DFT results

Ge2Si3 in C2/m, +2.4% isotropic strain within the (001) plane / LAK / hole conductivity effective mass (directional harmonic mean): 0.177 m_e
ScPb2BiO6 in Fm-3m / AM05 (remark: doubtful) / hole conductivity effective mass (directional harmonic mean): 1.544 m_e
MnSiCl6 in R3 / DFT-LDA (remark: doubtful) / hole conductivity effective mass (directional harmonic mean): 4.211 m_e
SnSi4C5 in P3m1, +1% uniaxial strain along [1-100] / GFN1-xTB (tight binding) / hole conductivity effective mass (directional harmonic mean): 1.112 m_e / energy difference ΔE with respect to the unstrained lattice: 1.244 meV/atom / uniaxial stress (tension positive): 3.417 GPa
Ga5P3As2 in R3m, +1.2% biaxial strain in the (0001) plane / PW91 / hole conductivity effective mass (directional harmonic mean): 0.126 m_e
Li2TaNbO6 in R-3 / GGA-PBE / hole conductivity effective mass (directional harmonic mean): 1.740 m_e
In4Cl3Br in P4/mmm / optB88-vdW (remark: doubtful) / hole conductivity effective mass (directional harmonic mean): 0.276 m_e
GaAlN2 in R3m / AM05 / hole conductivity effective mass (directional harmonic mean): 0.496 m_e
MgSnZn2O4 in P-42m, -1.6% axial strain in the [001] direction / GGA-PBEsol (remark: doubtful) / hole conductivity effective mass (directional harmonic mean): 1.566 m_e
demicheleite-(I) (BiSI), -1.5% axial strain in the [100] direction / r²SCAN+rVV10 / hole conductivity effective mass (directional harmonic mean): 1.374 m_e / energy difference ΔE with respect to the unstrained lattice: 0.764 meV/atom / uniaxial stress (tension positive): -0.480 GPa
Be4TeO7 in F-43m, -1.5% isotropic strain within the (111) plane / GGA-PBEsol / hole conductivity effective mass (directional harmonic mean): 1.433 m_e / energy difference ΔE with respect to the unstrained lattice: 5.986 meV/atom / mean in-plane stress σ_∥ (positive = tensile): -6.774 GPa
AlBN2 in P-4m2, +2% biaxial (110) strain at constant perpendicular cell length / GGA-PBE / hole conductivity effective mass (directional harmonic mean): 0.677 m_e / energy difference ΔE with respect to the unstrained lattice: 11.77 meV/atom / mean in-plane stress σ_∥ (positive = tensile): 11.29 GPa
KYHf2O6 in Amm2 / LAK / hole conductivity effective mass (directional harmonic mean): 1.614 m_e
HfZr3O8 in P-4m2 / PW91 (remark: doubtful) / hole conductivity effective mass (directional harmonic mean): 1.562 m_e
As4Se3S3, sheet, +2% uniaxial strain along a shortest lattice vector / r2SCAN meta-GGA (remark: doubtful) / hole conductivity effective mass (directional harmonic mean): 1.245 m_e
LiAuTa2O6 in R3 / GGA-PBEsol (remark: doubtful) / hole conductivity effective mass (directional harmonic mean): 1.471 m_e
cristobalite-type BPO4 in I-4 / GGA-PBEsol (remark: doubtful) / hole conductivity effective mass (directional harmonic mean): 2.268 m_e
LiZnAs in F-43m, lattice parameters set to LiZnP values / GGA-PBE / hole conductivity effective mass (directional harmonic mean): 0.152 m_e / modulus of rigidity (Hill average): 49.52 GPa / isotropic Young's modulus in the Voigt–Reuss–Hill (VRH) scheme: 124.8 GPa / elastic stiffness coefficient c11: 138.7 GPa / elastic stiffness coefficient c12: 60.78 GPa
Sc2AlN3 in Cm / revPBE / hole conductivity effective mass (directional harmonic mean): 0.436 m_e
Sr2HfSnO6 in Fm-3m / revPBE / hole conductivity effective mass (directional harmonic mean): 1.242 m_e
In2GaAlO6 in P-6m2 / PBEsol+D3(BJ) / hole conductivity effective mass (directional harmonic mean): 1.822 m_e
Sc2InBN4 in P2/m / GGA-PBEsol (remark: doubtful: the gap is so narrow that the bands may be inverted) / hole conductivity effective mass (directional harmonic mean): 0.628 m_e
BaSrHfZrO6 in F-43m / r2SCAN meta-GGA (remark: doubtful) / hole conductivity effective mass (directional harmonic mean): 1.262 m_e
Y2SiWO8 in I-4, +1% axial strain in the [001] direction / GGA-PBEsol (remark: doubtful) / hole conductivity effective mass (directional harmonic mean): 1.918 m_e